- Hg₂CdGa₂Sn₆I₁₄Br₂Cl₈ (P-1): HSE06+D3 magnetic moment 0.00 μB per atom
- Ti₄Ge₄AsTe₃ (P4mm): r2SCAN meta-GGA magnetic moment 0.00 μB per atom
- Sc₂B₃C (Fmmm): r2SCAN meta-GGA magnetic moment 0.00 μB per atom
- ordered Sn₀.₇₅Ge₀.₂₅Se (Pm): r2SCAN+rVV10 magnetic moment 0.00 μB per atom
- CdBe4Te5 (Cmc21): r2SCAN+rVV10 magnetic moment 0.00 μB per atom
- Tl₄Al₂SiTe₂S₅ (P-1): r2SCAN+rVV10 magnetic moment 0.00 μB per atom
- willemite (zinc orthosilicate): r2SCANh magnetic moment 0.00 μB per atom
- Al₁₆O₃ (P3m1): r2SCAN+rVV10 magnetic moment 0.00 μB per atom
- manganese mononitride (MnN) (F-43m): r2SCAN+rVV10 magnetic moment 0.00 μB per atom
- Zn2GaPN4 (I-4): HSE06 hybrid DFT magnetic moment 0.00 μB per atom
- Ca6Lu2O9 (P-3m1): r2SCAN meta-GGA magnetic moment 0.00 μB per atom
- Hf2BSb (P63/mmc): r2SCAN meta-GGA magnetic moment 0.00 μB per atom